Formula, System, Theory, Remark, Result
β-Si3N4(0001) covered with NH2 (6.0 nm⁻²) and NH (6.0 nm⁻²), "one impact of a neutral 50 eV Ar atom, incident along the normal, on a line that passes 1.55 Å from H 0.1 Å above the top and 0.40 Å from H 0.8 Å below the top, slab at 0 K", r2SCAN molecular dynamics, "one trajectory, not a mean", largest depth attained by Ar along the inward normal from the uppermost host atom (negative above it) 1.86 Å; distance of closest approach between the projectile and any H atom 1.32 Å; distance of closest approach between the projectile and any N atom 1.51 Å; distance of closest approach between the projectile and any Si atom 1.93 Å; highest recoil energy among the slab's silicon atoms 4.58 eV; highest recoil energy among the slab's nitrogen atoms 13.91 eV
bare (001) surface of monoclinic HfO2, "Cl atom (bonded to 2 Hf of the surface; Cl-surface Hf 2.54 to 2.76 Å) of reacted Si2Cl6 (split into Cl4Si2 (on O) and 2 × Cl (on Hf)), coverage 0.95 per nm²", HSE06 ΔSCF on r2SCAN+rVV10 geometries, "its lab check passed, but had no case like this; the surface is metastable, as it has a lower form; other products may be lower", "Cl 2p3/2 binding energy (referenced to the vacuum level of the adsorbate-free surface, calibrated to one measured line) 203.59 eV"